First-principles data

formula & symmetry & functional & calculated energy gap [eV] \\
\hline
HfNbCS & P$\bar{6}$m2 & DFT-HSE06 & 0.00 \\